Within ωB97M-V//ωB97X-D3(BJ), the gas-phase ion-pair formation e⁻ + AlH2(hmds) → AlH2⁺ + hmds⁻ + e⁻ (hmds: bis(trimethylsilyl)amido) (remark: not checked against measurements) is found to have a minimum energy thermochemically required for the reaction at 0 K of 9.21 eV.

Within r2SCAN, Ge on Si's site next to interstitial Cu in diamond cubic Si in Fd-3m (charge +1) (remark: such values missed their lab check; one k-point can split like atoms by about 0.3 eV; the frozen core may make Si's shifts 10 to 20% too large) is found to have an initial-state Si 2p core-level binding-energy shift relative to the perfect crystal, averaged over 2 atoms 2.0 Å from the defect center of 0.58 eV, an initial-state Si 2p core-level binding-energy shift relative to the perfect crystal, averaged over 4 atoms 3.1 Å from the defect center of 0.47 eV, a mean Si 2p BE shift vs. defect-free bulk in the initial-state approximation (2 atoms 3.4 Å from the defect centre, lower-valued of 2 groups at this distance) of 0.33 eV, a silicon 2p initial-state chemical shift in binding energy, referenced to the perfect lattice and averaged over the 2 atoms in the higher-valued of 2 distinct sets lying 3.4 Å from the centre of the defect of 0.55 eV, a Si 2p E$_B$(defective) − E$_B$(pristine) in the initial-state picture for an atom 4.1 Å from the defect centre of 0.49 eV and an initial-state Si 2p core-level binding-energy shift relative to the perfect crystal, averaged over 3 atoms 4.9 Å from the defect center of 0.21 eV.